| Formula | Symmetry | Functional | V/N [A^3/atom] |
|---|---|---|---|
| LaCa | R3̄m | DFT (r2SCAN) | 40 |
| CdZn₂SSe₂ | Cm | Stillinger-Weber (force field) | 23 |